Calculated properties

Formula, Symmetry, System, Functional, Remark, Result
Be2Zn5S7, R3m, -, GGA-PBEsol, -, G_Hill 38.73 GPa; Young's modulus E in the Hill approximation 100.5 GPa; C11 132.9 GPa; C12 58.97 GPa; C13 47.61 GPa
Fe5Ir4, "I4/mmm, #139", -, PET-OMat-S (machine-learned potential), not the ground state, G_Hill 98.01 GPa; Young's modulus E in the Hill approximation 230.6 GPa; C11 264.5 GPa; C12 20.30 GPa; C13 74.22 GPa; C33 202.8 GPa
CaIn3, "Pm-3m, #221", in the unit cell of CaPb3, GGA-PBEsol, -, G_Hill 12.77 GPa; Young's modulus E in the Hill approximation 31.83 GPa; C11 35.32 GPa; C12 13.67 GPa; C44 14.26 GPa; Poisson's ratio (Voigt–Reuss–Hill average) 0.246
Hf2FeN, "P6_3/mmc, #194", -, PET-OMat-S (machine-learned potential), -, G_Hill 79.72 GPa; Young's modulus E in the Hill approximation 203.4 GPa; C11 275.1 GPa; C12 108.0 GPa; C13 83.18 GPa; C33 264.3 GPa
GdAuGe, P63/mmc, -, PET-OMat-S (machine-learned potential), -, G_Hill 43.83 GPa; Young's modulus E in the Hill approximation 110.9 GPa; C11 173.6 GPa; C12 79.12 GPa; C13 41.46 GPa; C33 91.02 GPa
CrRh6Pt, P4/mmm, -, SevenNet-l3i5 (machine-learned potential), -, G_Hill 87.24 GPa; Young's modulus E in the Hill approximation 235.2 GPa; C11 328.1 GPa; C12 226.3 GPa; C13 226.6 GPa; C33 310.3 GPa
TaNbAl6, "Cmmm, #65", -, PET-OMAD-S (machine-learned potential), -, G_Hill 86.24 GPa; Young's modulus E in the Hill approximation 209.0 GPa; highest Gamma-point phonon wavenumber of the calculated cell 378.4 1/cm; energy relative to the ordered P4/mmm structure -0.516 meV/atom; Poisson's ratio (Voigt–Reuss–Hill average) 0.212; longitudinal sound speed in the polycrystalline material 6.381 km/s
Mg2Al, "C2/c, #15", -, SevenNet-l3i5 (machine-learned potential), -, "G_Hill 9.04 GPa; Young's modulus E in the Hill approximation 25.46 GPa; Poisson's ratio (Voigt–Reuss–Hill average) 0.409; longitudinal sound speed in the polycrystalline material 5.342 km/s; speed of sound (shear waves, polycrystal) 2.099 km/s; θ_D from elastic constants 259.2 K"
Fe2CoPt, "P-6m2, #187", -, MACE-MPA-0 (machine-learned potential), -, G_Hill 46.91 GPa; Young's modulus E in the Hill approximation 128.7 GPa; C11 266.0 GPa; C12 159.5 GPa; C13 104.1 GPa; C33 249.7 GPa
Co2Ni12CuAg, Cmmm, -, SevenNet-0 (machine-learned potential), -, "G_Hill 63.09 GPa; Young's modulus E in the Hill approximation 170.7 GPa; Poisson's ratio (Voigt–Reuss–Hill average) 0.353; longitudinal sound speed in the polycrystalline material 5.516 km/s; speed of sound (shear waves, polycrystal) 2.628 km/s; θ_D from elastic constants 392.3 K"
Ta6Pd7, "R-3m, #166", -, EAM (force field), -, G_Hill 47.16 GPa; Young's modulus E in the Hill approximation 131.3 GPa; C11 284.1 GPa; C12 169.9 GPa; C13 158.1 GPa; C33 279.6 GPa
Cs2MgI4, "P2_1/m, #11", -, PET-MAD-S 1.6+D3(BJ) (machine-learned potential), -, "G_Hill 4.95 GPa; Young's modulus E in the Hill approximation 12.65 GPa; Poisson's ratio (Voigt–Reuss–Hill average) 0.277; longitudinal sound speed in the polycrystalline material 1.997 km/s; speed of sound (shear waves, polycrystal) 1.109 km/s; θ_D from elastic constants 101.9 K"
PbH3Cl, "Cmc2_1, #36", -, PET-OMat-S+D3(BJ) (machine-learned potential), -, G_Hill 4.35 GPa; Young's modulus E in the Hill approximation 11.49 GPa; Poisson's ratio (Voigt–Reuss–Hill average) 0.321
Zr3Si3N8, R3, -, PET-OMat-S (machine-learned potential), -, G_Hill 73.99 GPa; Young's modulus E in the Hill approximation 190.7 GPa; C11 218.0 GPa; C12 91.68 GPa; C13 104.2 GPa; C33 352.0 GPa
Rb2PdH6, "Fm-3m, #225", -, WC, -, G_Hill 7.35 GPa; Young's modulus E in the Hill approximation 18.75 GPa; C11 24.12 GPa; C12 8.85 GPa; C44 7.16 GPa
PbCdSe2, "C2/m, #12", -, PET-MAD-S 1.6 (machine-learned potential), -, "G_Hill 25.16 GPa; Young's modulus E in the Hill approximation 65.41 GPa; Poisson's ratio (Voigt–Reuss–Hill average) 0.300; longitudinal sound speed in the polycrystalline material 3.405 km/s; speed of sound (shear waves, polycrystal) 1.821 km/s; θ_D from elastic constants 204.1 K"